Relaxed structures from a DFT study of interstitial Ta in B4C (Cm)

They can include metastable forms and reference structures, such as a clean host or a free molecule. Learned potentials proposed many of the starting structures, and made any amorphous part.

A periodic cell (B96C24Ta, charge +3), relaxed in r2SCAN with forces of up to 0.70 eV/Å left:
121
Lattice="-4.8622 0 8.8409 -8.7521 -5.594 -0.0004 8.7521 -5.594 0.0004" pbc="T T T"
B 0.892 -9.715 0.511
B -3.52 -6.96 0.504
B 0.86 -7.038 0.514
B 4.988 -6.872 0.51
B -3.566 -4.25 0.486
B 0.898 -4.187 0.527
B 5.23 -4.238 0.507
B 0.857 -1.389 0.559
B -2.192 -1.658 1
B -0.853 -0.679 1.109
B -2.003 -9.263 1.303
B -2.014 -7.485 1.319
B -6.303 -6.448 1.337
B -6.371 -4.68 1.34
B 2.409 -4.731 1.334
B -2.136 -3.757 1.284
B -0.558 -10.201 1.378
B -4.938 -7.484 1.428
B 3.721 -7.529 1.446
B -0.589 -6.528 1.427
B 2.345 -6.53 1.351
B -0.572 -4.765 1.424
B -4.985 -3.715 1.435
B 3.806 -3.707 1.437
B 5.281 -6.959 2.25
Ta -0.526 -2.598 2.168
B 0.926 -9.779 2.269
B 0.918 -7.052 2.279
B -3.432 -6.973 2.257
B -3.49 -4.254 2.275
B 1.033 -4.238 2.313
B 5.326 -4.214 2.254
B -7.522 -7.035 2.374
B -2.549 -8.39 2.771
B 1.83 -5.65 2.808
B -6.893 -5.554 2.794
B -4.329 -8.394 2.901
B -8.759 -5.659 2.87
B 0.014 -5.642 2.922
B -4.368 -2.793 2.927
B -2.621 -2.842 2.852
C 1.062 -8.415 3.101
C -3.308 -5.611 3.085
C 5.439 -5.594 3.071
C 1.224 -2.86 3.183
B -0.277 -8.412 3.594
B -4.648 -5.596 3.566
B 4.103 -5.592 3.565
C -1.622 -8.392 4.071
C -5.976 -5.575 4.096
C 2.769 -5.607 4.089
C -1.502 -2.79 4.117
B -6.654 -8.404 4.429
C -4.998 -8.384 4.417
C -9.486 -5.598 4.367
B -2.455 -5.606 4.409
C -0.723 -5.623 4.381
B 6.284 -5.595 4.404
B 0.138 -2.92 4.436
B -6.811 -2.8 4.417
C -5.078 -2.793 4.415
B -1.584 -9.754 4.926
B -1.572 -7.038 4.936
B -5.905 -6.925 4.949
B -1.595 -4.178 4.939
B -1.604 -1.42 4.946
B 2.812 -6.961 4.959
B 2.839 -4.274 4.963
B -5.931 -4.224 4.952
B -8.849 -6.49 5.71
B -0.043 -6.502 5.749
B -8.809 -4.691 5.734
B -0.092 -4.699 5.698
B -3.019 -10.287 5.849
B -4.438 -9.309 5.78
B -7.396 -7.491 5.795
B -4.425 -7.486 5.775
B 1.365 -7.48 5.837
B -7.39 -3.707 5.834
B -4.436 -3.697 5.788
B 1.371 -3.685 5.816
B -4.444 -1.895 5.789
B -3.007 -6.498 5.857
B -3.025 -4.689 5.856
B -3.033 -0.906 5.856
B -1.493 -9.768 6.671
B -5.874 -6.96 6.699
B -1.472 -7.007 6.678
B 2.861 -6.952 6.713
B -5.882 -4.215 6.697
B -1.512 -4.171 6.692
B 2.85 -4.249 6.714
B -1.515 -1.424 6.69
B -5.031 -8.396 7.215
B -9.367 -5.603 7.185
B -0.565 -5.565 7.194
B -5.021 -2.791 7.229
B -6.827 -8.399 7.314
B -11.155 -5.599 7.309
B -2.392 -5.594 7.312
B -6.832 -2.798 7.295
C -1.393 -8.393 7.484
C -5.751 -5.591 7.522
C 2.97 -5.578 7.517
C -1.405 -2.797 7.512
B -2.739 -8.377 7.947
B -7.099 -5.596 7.981
B -2.744 -2.772 8.031
C -4.063 -8.37 8.487
B 1.803 -5.808 8.459
C -8.442 -5.602 8.477
C 0.305 -5.582 8.495
C -4.091 -2.786 8.56
B -4.783 -11.106 8.723
C -7.539 -8.385 8.791
B -0.574 -8.391 8.827
C -11.86 -5.586 8.806
B -4.857 -5.609 8.821
C -3.117 -5.61 8.81
C -7.609 -2.82 8.752
B -0.514 -2.8 8.831

A periodic cell (B96C24Ta, charge -1), relaxed in r2SCAN with forces of up to 0.44 eV/Å left:
121
Lattice="-4.8622 0 8.8409 -8.7521 -5.594 -0.0004 8.7521 -5.594 0.0004" pbc="T T T"
B -4.36 -8.4 0
B 8.65 -5.613 0.012
B 0.93 -7.049 0.43
B 0.839 -9.784 0.546
B -3.487 -6.97 0.533
B 5.25 -4.27 0.539
B -3.511 -4.249 0.534
B 0.864 -4.173 0.483
B 0.867 -1.44 0.527
B 5.257 -6.971 0.561
B -1.983 -7.53 1.343
B -0.536 -6.567 1.303
B 2.44 -6.501 1.254
B 2.408 -4.71 1.293
B -2.001 -9.323 1.376
B -4.936 -7.485 1.426
B 3.819 -7.506 1.418
B -6.351 -6.492 1.351
B -6.389 -4.705 1.37
B -0.577 -4.74 1.381
B -4.964 -3.72 1.429
B -2.017 -3.738 1.362
B 3.81 -3.698 1.422
B -2.016 -1.947 1.362
B -0.592 -10.306 1.482
B -0.582 -0.952 1.495
B 1.068 -7.1 2.142
B 0.976 -4.204 2.204
B 0.93 -9.75 2.316
B -3.433 -6.966 2.28
B 5.298 -6.989 2.292
B -3.47 -4.252 2.283
B 5.306 -4.223 2.283
B 0.977 -1.433 2.299
B 0.066 -5.81 2.712
B 1.873 -5.641 2.705
B -2.549 -8.408 2.813
B -6.871 -5.589 2.833
B -2.615 -2.805 2.792
B -4.357 -8.383 2.889
B -4.401 -2.819 2.906
B -8.712 -5.567 2.971
C 1.003 -8.371 3.081
C -3.326 -5.608 3.066
C 5.44 -5.607 3.115
C 1.044 -2.86 3.094
B -0.406 -2.339 3.178
B 4.097 -5.604 3.584
B -0.315 -7.903 3.705
B -4.437 -5.523 4.042
C -1.621 -2.659 4.036
C -1.656 -8.461 4.123
C -0.441 -6.361 4.141
C -5.943 -5.573 4.137
C 2.748 -5.594 4.072
B -2.417 -5.542 4.343
B -2.449 -11.176 4.444
B -6.817 -8.374 4.436
C -5.081 -8.394 4.379
B 1.881 -8.378 4.407
C -9.448 -5.568 4.442
Ta -0.083 -4.338 4.416
C -5.137 -2.786 4.395
B -1.57 -9.76 4.945
B -1.732 -7.087 4.915
B 2.797 -6.962 4.953
B -5.962 -6.922 4.961
B -6.032 -4.218 4.961
B 2.873 -4.224 4.956
B -1.976 -3.984 5
B -1.57 -1.377 4.966
B -4.377 -9.27 5.748
B -4.424 -7.484 5.725
B 0.082 -6.439 5.724
B -3.267 -4.712 5.745
B -8.813 -6.485 5.803
B -3.055 -6.451 5.771
B -8.822 -4.683 5.792
B -4.542 -3.661 5.76
B -4.457 -1.875 5.778
B -2.991 -10.275 5.862
B -7.368 -7.46 5.892
B 1.38 -7.496 5.9
B -7.426 -3.68 5.872
B -3.018 -0.899 5.877
B 1.51 -3.65 5.996
B 0.399 -4.841 6.363
B -1.431 -6.984 6.636
B -1.273 -4.137 6.617
B -5.731 -9.813 6.706
B -1.496 -9.759 6.71
B -5.838 -6.949 6.695
B 2.878 -6.934 6.715
B -5.92 -4.186 6.7
B -1.498 -1.413 6.717
B -4.924 -8.375 7.197
B -9.381 -5.588 7.239
B -2.471 -5.523 7.23
B -5.007 -2.771 7.22
B -11.182 -5.596 7.35
B -6.703 -8.346 7.371
B -0.741 -5.611 7.388
B -6.787 -2.782 7.351
C -1.314 -8.363 7.501
C -5.741 -5.573 7.488
C 2.925 -5.562 7.533
C -1.331 -2.796 7.509
B 1.393 -5.455 7.619
B -2.653 -8.405 7.956
B -7.079 -5.587 7.983
B -2.686 -2.846 7.956
C -3.988 -8.439 8.479
C -8.409 -5.605 8.51
C -4.025 -2.797 8.495
C 0.277 -5.658 8.616
C -3.131 -5.579 8.733
C -7.482 -8.418 8.83
C -11.926 -5.616 8.836
B -4.855 -5.604 8.778
B -9.225 -2.808 8.839
C -7.5 -2.8 8.836

A periodic cell (B96C24Ta, charge -1, net moment 2 μB), relaxed in r2SCAN with forces of up to 0.51 eV/Å left:
121
Lattice="-4.8622 0 8.8409 -8.7521 -5.594 -0.0004 8.7521 -5.594 0.0004" pbc="T T T"
B 8.634 -5.615 0.018
B -4.383 -2.814 0.003
B 4.389 -2.806 0.004
B 0.93 -7.05 0.446
B -3.489 -6.971 0.534
B 5.248 -4.267 0.544
B -3.518 -4.249 0.533
B 0.871 -4.165 0.492
B 0.865 -1.44 0.518
B 0.824 -9.783 0.553
B 5.238 -6.98 0.556
B -1.977 -7.53 1.344
B -0.534 -6.558 1.308
B 2.433 -6.518 1.269
B 2.417 -4.721 1.304
B -2.032 -1.946 1.343
B -2.001 -9.326 1.377
B -4.943 -7.484 1.432
B 3.806 -7.517 1.421
B -6.376 -6.493 1.354
B -6.415 -4.697 1.373
B -0.57 -4.719 1.392
B -4.98 -3.725 1.43
B -2.021 -3.73 1.359
B 3.812 -3.701 1.43
B -0.603 -10.316 1.481
B -0.604 -0.988 1.484
B 1.056 -7.093 2.159
B 1.021 -4.182 2.203
B 0.891 -9.746 2.322
B -3.421 -6.979 2.279
B 5.297 -6.99 2.283
B -3.461 -4.239 2.279
B 5.309 -4.226 2.287
B 0.965 -1.446 2.292
B 0.059 -5.798 2.715
B 1.874 -5.643 2.716
B -2.547 -8.413 2.818
B -6.934 -5.588 2.814
B -2.617 -2.8 2.794
B -4.35 -8.389 2.898
B -4.394 -2.816 2.906
B -8.741 -5.596 2.974
C 0.979 -8.361 3.101
C -3.283 -5.607 3.092
C 5.439 -5.61 3.115
C 1.111 -2.851 3.087
B -0.374 -2.344 3.106
B 4.097 -5.613 3.585
B -0.351 -7.876 3.709
B -4.599 -5.586 3.654
C -1.611 -2.639 4.021
C -1.668 -8.471 4.139
C -0.571 -6.297 4.12
C -5.973 -5.583 4.095
C 2.751 -5.596 4.082
B -2.297 -5.557 4.345
B -6.775 -8.368 4.42
C -5.054 -8.392 4.395
B 1.89 -8.384 4.405
C -9.461 -5.575 4.448
Ta -0.022 -4.274 4.364
C -5.116 -2.792 4.397
B 6.297 -5.589 4.452
B -5.969 -4.217 4.948
B -1.566 -9.776 4.952
B -1.736 -7.136 4.962
B 2.797 -6.967 4.955
B -5.935 -6.93 4.957
B 2.889 -4.225 4.966
B -1.937 -3.945 4.955
B -1.581 -1.387 4.971
B 0.042 -6.453 5.7
B -4.363 -9.257 5.763
B -4.404 -7.451 5.757
B -8.819 -6.49 5.798
B -3.018 -6.436 5.836
B -8.816 -4.693 5.792
B -4.489 -3.675 5.786
B -4.457 -1.881 5.781
B -2.99 -10.275 5.872
B -7.363 -7.456 5.88
B 1.368 -7.508 5.878
B -3.095 -4.63 5.879
B -7.405 -3.702 5.86
B -3.023 -0.898 5.885
B 1.517 -3.655 5.998
B 0.38 -4.835 6.335
B -1.347 -4.133 6.621
B -5.722 -9.809 6.71
B -1.494 -9.764 6.713
B -1.46 -6.99 6.67
B -5.837 -6.942 6.699
B 2.866 -6.938 6.712
B -5.899 -4.195 6.695
B -1.504 -1.414 6.721
B -4.923 -8.369 7.206
B -9.381 -5.594 7.24
B -5.016 -2.775 7.224
B -2.428 -5.556 7.287
B -6.799 -2.787 7.341
B -6.703 -8.342 7.368
B -11.187 -5.592 7.355
B -0.7 -5.599 7.385
C -1.336 -8.369 7.508
C -5.737 -5.57 7.498
C 2.914 -5.56 7.53
C -1.332 -2.794 7.52
B 1.384 -5.424 7.625
B -2.693 -2.845 7.947
B -2.668 -8.419 7.988
B -7.077 -5.584 7.99
C -4.006 -8.436 8.497
C -8.409 -5.609 8.513
C -4.029 -2.797 8.49
C 0.282 -5.657 8.622
C -7.482 -8.414 8.833
C -11.945 -5.611 8.831
B -4.848 -5.601 8.79
C -3.123 -5.589 8.758
C -7.518 -2.805 8.828

A periodic cell (B96C24Ta, charge -3), relaxed in r2SCAN with forces of up to 0.64 eV/Å left:
121
Lattice="-4.8622 0 8.8409 -8.7521 -5.594 -0.0004 8.7521 -5.594 0.0004" pbc="T T T"
B -4.359 -8.348 0.004
B 0 -0.005 0.013
B 0.863 -9.757 0.532
B 0.909 -7.041 0.468
B -3.47 -6.904 0.524
B 5.246 -6.921 0.47
B -3.642 -4.207 0.5
B 5.239 -4.212 0.503
B 0.885 -1.44 0.544
B 0.783 -4.177 0.558
B -0.9 -4.784 0.911
B 2.458 -6.488 1.249
B -2.106 -3.649 1.207
B -1.997 -9.304 1.337
B 2.357 -4.654 1.316
B -2.007 -1.869 1.326
B -0.573 -10.29 1.44
B -4.935 -7.461 1.427
B -1.958 -7.521 1.351
B 3.82 -7.438 1.375
B -6.362 -6.479 1.352
B -0.52 -6.494 1.399
B -6.398 -4.676 1.352
B 3.793 -3.668 1.411
B -5.016 -3.637 1.407
B -0.56 -0.913 1.443
B 1.165 -7.123 2.175
B 5.298 -6.928 2.239
B -3.516 -4.152 2.226
B 0.924 -9.771 2.3
B -3.436 -6.981 2.265
B 5.311 -4.205 2.255
B 0.971 -1.432 2.297
B 0.989 -4.204 2.406
B 2.054 -5.642 2.711
B -2.538 -8.405 2.8
B -6.919 -5.587 2.798
B -2.607 -2.727 2.779
B -4.35 -8.384 2.897
B -8.726 -5.6 2.911
B -4.393 -2.75 2.89
B 0.45 -5.882 2.987
C -3.403 -5.555 3.005
C 1.043 -8.423 3.076
C 5.475 -5.575 3.077
Ta -1.308 -4.864 3.125
C 1.136 -2.766 3.118
B 4.162 -5.597 3.605
B -0.233 -3.124 3.583
B -0.269 -7.955 3.72
B -4.614 -5.546 3.728
C -1.663 -8.445 4.107
C -5.998 -5.583 4.114
C 2.843 -5.611 4.117
C -1.666 -2.747 4.072
C -0.237 -6.481 4.217
B -6.794 -8.374 4.421
C -5.066 -8.399 4.4
B 1.907 -8.386 4.415
B -11.182 -5.597 4.43
C -9.446 -5.592 4.402
C -5.101 -2.776 4.415
B -2.795 -5.524 4.561
B -1.681 -7.002 4.845
B -1.583 -9.757 4.934
B 2.805 -4.233 4.944
B -1.554 -1.427 4.937
B -5.935 -6.961 4.953
B 2.812 -6.969 4.968
B -5.972 -4.216 4.97
B -1.79 -4.035 5.079
B -0.156 -4.559 5.716
B -4.438 -9.308 5.77
B -4.448 -7.523 5.783
B -8.792 -6.488 5.765
B 0.015 -6.457 5.776
B -8.81 -4.686 5.761
B -4.498 -3.671 5.839
B 1.333 -3.672 5.845
B -4.436 -1.898 5.798
B -3.004 -10.292 5.863
B -7.375 -7.475 5.852
B 1.382 -7.478 5.929
B -3.061 -6.507 5.896
B -7.407 -3.688 5.863
B -2.995 -0.906 5.874
B -3.139 -4.633 5.987
B -1.504 -6.985 6.641
B -1.481 -9.762 6.688
B -10.225 -6.99 6.705
B -5.881 -6.979 6.669
B 2.888 -6.973 6.72
B -5.902 -4.237 6.714
B 2.86 -4.226 6.691
B -1.551 -4.107 6.732
B -0.637 -5.551 7.137
B -5.013 -8.407 7.205
B -9.289 -5.58 7.223
B -6.792 -8.378 7.319
B -11.133 -5.583 7.338
B -2.432 -5.569 7.324
B -6.8 -2.807 7.34
B -5.018 -2.794 7.251
C -5.704 -5.655 7.42
C -1.373 -8.361 7.483
C 3.016 -5.597 7.535
C -1.369 -2.736 7.566
B -2.716 -8.382 7.936
B 1.648 -5.581 7.926
B -2.71 -2.821 8.022
B -6.785 -5.332 8.4
C -4.04 -8.42 8.475
C 0.315 -5.555 8.451
C -8.322 -5.535 8.514
C -4.053 -2.806 8.525
B -4.792 -5.64 8.685
C -7.5 -8.374 8.811
B -0.534 -8.348 8.806
C -11.876 -5.591 8.823
C -3.073 -5.603 8.797
C -7.571 -2.737 8.782

A periodic cell (B96C24Ta, charge +5), relaxed in r2SCAN with forces of up to 0.36 eV/Å left:
121
Lattice="-4.8622 0 8.8409 -8.7521 -5.594 -0.0004 8.7521 -5.594 0.0004" pbc="T T T"
B 0.878 -9.74 0.501
B -3.501 -6.965 0.496
B 0.881 -7.046 0.499
B 5.158 -6.914 0.476
B -3.59 -4.274 0.477
B 0.919 -4.18 0.5
B 5.255 -4.226 0.497
B 0.922 -1.42 0.503
B -2.156 -3.739 1.244
B -2.159 -1.863 1.241
B -1.994 -9.29 1.319
B -1.993 -7.498 1.315
B -6.31 -6.458 1.304
B 2.372 -6.519 1.319
B -6.38 -4.673 1.318
B 2.441 -4.733 1.305
B -0.566 -10.246 1.414
B -4.929 -7.484 1.413
B 3.762 -7.49 1.412
B -0.567 -6.538 1.412
B -0.559 -4.79 1.382
B -4.99 -3.698 1.412
B 3.823 -3.706 1.415
B -0.564 -0.803 1.389
B -3.42 -6.973 2.245
B 5.333 -4.216 2.246
B 0.949 -9.742 2.261
B -7.628 -6.965 2.299
B 0.948 -7.042 2.26
B 5.247 -6.936 2.258
B -3.503 -4.253 2.257
B 1.111 -4.229 2.297
Ta -0.533 -2.797 2.326
B -2.537 -8.391 2.766
B 1.861 -5.648 2.792
B -6.889 -5.542 2.794
B -2.684 -2.798 2.824
B -4.317 -8.391 2.886
B -8.72 -5.565 2.918
B 0.034 -5.627 2.916
B -4.419 -2.8 2.908
C 1.072 -8.393 3.089
C -3.301 -5.603 3.067
C 5.451 -5.588 3.071
C 1.26 -2.798 3.174
B -0.268 -8.391 3.586
B -4.634 -5.6 3.569
B 4.117 -5.587 3.57
C -1.612 -8.39 4.065
C -5.968 -5.577 4.084
C 2.781 -5.609 4.081
C -1.565 -2.796 4.133
B -6.613 -8.393 4.413
C -4.971 -8.387 4.405
B 1.936 -8.391 4.412
C -9.468 -5.575 4.373
B -2.453 -5.607 4.394
C -0.717 -5.61 4.37
B 6.299 -5.584 4.396
C -5.093 -2.796 4.402
B 0.176 -2.795 4.588
B -1.57 -9.745 4.922
B -1.565 -7.036 4.92
B 2.816 -6.963 4.944
B -5.882 -6.917 4.94
B 2.868 -4.273 4.941
B -5.934 -4.224 4.944
B -1.612 -4.179 4.937
B -1.605 -1.414 4.939
B -8.85 -6.508 5.687
B -0.043 -6.497 5.733
B -8.795 -4.692 5.731
B -0.102 -4.683 5.681
B -3.002 -10.284 5.842
B -4.407 -9.302 5.764
B -7.36 -7.5 5.795
B -4.405 -7.484 5.766
B 1.368 -7.478 5.834
B -2.999 -6.499 5.845
B -3.031 -4.691 5.847
B -7.385 -3.707 5.837
B -4.436 -3.698 5.769
B 1.392 -3.684 5.797
B -4.435 -1.898 5.767
B -3.029 -0.903 5.849
B -1.476 -9.77 6.666
B -5.853 -6.954 6.693
B -1.47 -7.012 6.664
B 2.879 -6.971 6.689
B -5.874 -4.215 6.688
B -1.515 -4.168 6.685
B 2.898 -4.235 6.693
B -1.514 -1.425 6.686
B -5.007 -8.392 7.21
B -9.359 -5.614 7.181
B -0.604 -5.571 7.178
B -5.004 -2.796 7.216
B -6.799 -8.392 7.314
B -11.153 -5.591 7.302
B -2.4 -5.597 7.301
B -6.808 -2.796 7.299
C -1.378 -8.39 7.475
C -5.74 -5.589 7.51
C 3.017 -5.598 7.511
C -1.365 -2.797 7.493
B -2.726 -8.39 7.942
B -7.09 -5.596 7.967
B 1.665 -5.592 7.967
B -2.708 -2.797 7.977
C -4.055 -8.392 8.484
C -8.432 -5.614 8.467
C 0.322 -5.574 8.468
C -4.049 -2.798 8.517
C -7.597 -2.795 8.748
B -4.838 -11.168 8.8
C -7.512 -8.391 8.787
B -0.544 -8.392 8.801
C -11.861 -5.578 8.794
B -4.838 -5.618 8.799
C -3.108 -5.61 8.792
B -0.493 -2.799 8.817

A periodic cell (B96C24Ta, charge -2, net moment 1 μB), relaxed in r2SCAN with forces of up to 0.56 eV/Å left:
121
Lattice="-4.8622 0 8.8409 -8.7521 -5.594 -0.0004 8.7521 -5.594 0.0004" pbc="T T T"
B -4.359 -8.401 0.001
B 8.642 -5.616 0.026
B 0.929 -7.049 0.435
B -3.487 -6.972 0.535
B 5.252 -4.272 0.537
B -3.519 -4.245 0.535
B 0.867 -4.166 0.49
B 0.875 -1.443 0.527
B 0.839 -9.791 0.557
B 5.233 -6.977 0.552
B 2.434 -6.512 1.25
B -1.98 -7.529 1.344
B -0.534 -6.559 1.307
B 2.416 -4.719 1.291
B -2.034 -1.943 1.346
B -1.995 -9.329 1.377
B -4.936 -7.488 1.43
B 3.803 -7.515 1.412
B -6.359 -6.502 1.367
B -6.396 -4.706 1.374
B -0.576 -4.725 1.389
B -4.98 -3.722 1.423
B -2.031 -3.732 1.365
B 3.815 -3.701 1.422
B -0.588 -10.321 1.487
B -0.595 -0.995 1.495
B 1.065 -7.099 2.145
B 1.009 -4.195 2.207
B 0.919 -9.763 2.324
B -3.431 -6.966 2.281
B 5.292 -6.991 2.282
B -3.478 -4.248 2.283
B 5.31 -4.224 2.282
B 0.982 -1.452 2.309
B 0.07 -5.802 2.717
B 1.88 -5.646 2.7
B -2.545 -8.409 2.813
B -6.862 -5.597 2.833
B -2.626 -2.803 2.797
B -4.349 -8.385 2.893
B -4.408 -2.82 2.902
B -8.712 -5.6 2.983
C 0.996 -8.374 3.083
C -3.322 -5.608 3.066
C 5.441 -5.609 3.112
C 1.095 -2.869 3.103
B -0.381 -2.353 3.106
B 4.1 -5.612 3.583
B -0.319 -7.894 3.708
C -1.62 -2.646 4.027
C -1.658 -8.46 4.128
C -0.454 -6.351 4.138
C -5.932 -5.57 4.141
C 2.753 -5.595 4.075
B -4.422 -5.516 4.058
B -2.388 -5.536 4.329
B -2.448 -11.18 4.447
B -6.788 -8.374 4.432
C -5.063 -8.398 4.39
B 1.875 -8.378 4.409
Ta -0.057 -4.309 4.392
C -5.143 -2.784 4.395
C -9.452 -5.572 4.45
B -1.571 -9.763 4.948
B -1.735 -7.084 4.918
B 2.794 -6.963 4.954
B -5.955 -6.919 4.966
B -6.032 -4.216 4.962
B 2.886 -4.225 4.963
B -1.97 -3.965 4.98
B -1.579 -1.388 4.968
B -4.416 -7.48 5.732
B 0.078 -6.431 5.712
B -3.258 -4.699 5.737
B -4.369 -9.27 5.759
B -8.819 -6.486 5.801
B -3.052 -6.44 5.768
B -8.827 -4.684 5.796
B -4.543 -3.656 5.762
B -4.462 -1.873 5.783
B -2.991 -10.276 5.867
B -7.364 -7.46 5.889
B 1.375 -7.494 5.898
B -7.429 -3.68 5.872
B -3.021 -0.896 5.881
B 1.517 -3.649 5.995
B 0.398 -4.833 6.347
B -1.43 -6.979 6.631
B -1.271 -4.129 6.602
B -5.726 -9.813 6.712
B -1.501 -9.759 6.712
B -5.835 -6.948 6.7
B 2.871 -6.932 6.718
B -5.921 -4.183 6.701
B -1.504 -1.411 6.719
B -4.918 -8.375 7.203
B -9.385 -5.59 7.24
B -2.471 -5.518 7.223
B -5.012 -2.769 7.223
B -6.699 -8.344 7.37
B -11.188 -5.593 7.354
B -0.74 -5.601 7.373
B -6.795 -2.779 7.352
C -1.33 -8.356 7.493
C -5.743 -5.569 7.494
C 2.919 -5.56 7.539
C -1.327 -2.794 7.509
B 1.383 -5.447 7.611
B -2.685 -2.853 7.943
B -2.658 -8.41 7.98
B -7.081 -5.584 7.989
C -3.996 -8.442 8.492
C -8.412 -5.606 8.512
C -4.021 -2.799 8.488
C 0.269 -5.657 8.609
C -3.133 -5.576 8.73
C -7.478 -8.418 8.831
C -11.94 -5.618 8.833
B -4.854 -5.598 8.786
B -9.247 -2.81 8.837
C -7.516 -2.797 8.834

A periodic cell (B96C24Ta, net moment 1 μB), relaxed in r2SCAN with forces of up to 0.39 eV/Å left:
121
Lattice="-4.8622 0 8.8409 -8.7521 -5.594 -0.0004 8.7521 -5.594 0.0004" pbc="T T T"
B 8.642 -5.611 0.008
B -4.363 -2.811 0.004
B 4.389 -2.806 0.003
B 0.93 -7.051 0.442
B 0.823 -9.777 0.546
B -3.489 -6.97 0.532
B -3.511 -4.253 0.532
B 5.245 -4.266 0.546
B 0.868 -4.172 0.484
B 0.859 -1.437 0.52
B 5.26 -6.975 0.564
B -1.98 -7.531 1.344
B -0.537 -6.566 1.303
B -6.366 -6.482 1.342
B 2.437 -6.506 1.273
B 2.408 -4.711 1.308
B -2.007 -9.322 1.376
B -4.942 -7.481 1.429
B 3.821 -7.508 1.427
B -6.409 -4.694 1.37
B -0.572 -4.734 1.381
B -4.965 -3.723 1.436
B -2.011 -3.739 1.355
B 3.807 -3.697 1.43
B -2.016 -1.953 1.356
B -0.607 -10.304 1.478
B -0.592 -0.954 1.491
B 1.058 -7.093 2.156
B 0.984 -4.19 2.201
B 0.9 -9.734 2.317
B -3.421 -6.979 2.278
B 5.303 -6.988 2.292
B -3.453 -4.244 2.279
B 5.304 -4.226 2.288
B 0.968 -1.431 2.286
B 0.051 -5.805 2.709
B 1.863 -5.638 2.723
B -2.552 -8.413 2.818
B -6.937 -5.579 2.815
B -2.607 -2.802 2.789
B -4.357 -8.388 2.895
B -4.388 -2.816 2.911
B -8.739 -5.564 2.967
C 0.986 -8.358 3.101
C -3.287 -5.607 3.095
C 5.438 -5.609 3.116
C 1.055 -2.844 3.082
B -0.404 -2.308 3.148
B -4.606 -5.594 3.649
B 4.095 -5.607 3.587
B -0.346 -7.887 3.707
C -1.608 -2.649 4.023
C -1.667 -8.473 4.134
C -0.568 -6.303 4.12
C -5.978 -5.584 4.091
C 2.747 -5.595 4.08
B -2.456 -11.179 4.448
B -6.806 -8.368 4.426
C -5.073 -8.388 4.384
B 1.896 -8.384 4.405
C -9.454 -5.571 4.443
B -2.313 -5.565 4.354
Ta -0.05 -4.302 4.397
C -5.111 -2.794 4.397
B -1.565 -9.774 4.949
B -5.968 -4.219 4.947
B -1.734 -7.142 4.96
B 2.8 -6.966 4.953
B -5.941 -6.934 4.952
B 2.877 -4.224 4.959
B -1.946 -3.958 4.974
B -1.57 -1.377 4.966
B -4.411 -7.455 5.75
B 0.044 -6.461 5.707
B -4.371 -9.257 5.752
B -8.813 -6.489 5.801
B -3.02 -6.444 5.836
B -8.811 -4.692 5.788
B -4.49 -3.68 5.786
B -4.452 -1.884 5.777
B -2.99 -10.274 5.867
B -7.365 -7.456 5.883
B 1.373 -7.509 5.878
B -3.107 -4.644 5.882
B -7.401 -3.702 5.859
B -3.02 -0.901 5.879
B 1.515 -3.655 5.998
B 0.386 -4.845 6.35
B -1.343 -4.14 6.631
B -5.724 -9.81 6.705
B -1.489 -9.764 6.71
B -1.462 -6.996 6.674
B -5.839 -6.942 6.694
B 2.872 -6.939 6.71
B -5.898 -4.197 6.695
B -1.499 -1.417 6.718
B -4.927 -8.369 7.2
B -9.377 -5.593 7.239
B -5.01 -2.775 7.222
B -11.182 -5.596 7.35
B -2.426 -5.561 7.291
B -6.792 -2.789 7.339
B -6.706 -8.344 7.369
B -0.701 -5.608 7.398
C -1.322 -8.376 7.515
C -5.736 -5.573 7.493
C 2.922 -5.562 7.526
C -1.337 -2.796 7.519
B 1.397 -5.433 7.634
B -2.663 -8.417 7.97
B -7.076 -5.588 7.984
B -2.694 -2.833 7.963
C -3.999 -8.435 8.486
C -8.407 -5.608 8.511
C -4.033 -2.794 8.499
C 0.291 -5.658 8.627
C -7.486 -8.415 8.832
C -11.935 -5.609 8.834
B -4.849 -5.606 8.782
C -3.122 -5.59 8.761
C -7.503 -2.807 8.83
